First-principles data

AM05 gives InScO3 (P63/mmc) a theoretical band gap of 2.37 eV.